When Zn substituting for Ga in InGaAsSb in Pmm2 (1 in 8) is calculated with DFT-r2SCAN (remark: doubtful), the substitution energy is 0.38 eV.
When Zn replacing Ga in ordered In0.25Ga0.25Al0.5N in P-42m (1 in every 4 substituted) is calculated with SevenNet-0 (machine-learned potential), the substitution energy is 1.59 eV.